Calculated properties

[DFT (PBE)] Mg₂SiO₄ (Pbam, orthorhombic), under 7.5 GPa: enthalpy relative to the Pnma structure = 107.6 meV/atom